Li6OF4 in Cmcm, no. 63 by r²SCAN -> theoretical energy band gap 5.15 eV
Y2C electride in R-3m by r²SCAN+rVV10 -> real part of the relative permittivity at 633 nm 3.4, imaginary part of the dielectric function at 633 nm 11
Pd6AuBi3 in C2/m, no. 12 by r²SCAN -> Pd 4d projected DOS at the Fermi level (states/eV per Pd atom) 0.41, Au 5d projected DOS at the Fermi level (states/eV per Au atom) 0.098, Bi 6s projected DOS at the Fermi level (states/eV per Bi atom) 0.075, Bi 6p projected DOS at the Fermi level (states/eV per Bi atom) 0.65
La4CuZn3 in P4/mmm by r²SCAN -> density of states at the Fermi energy 0.96 per eV per atom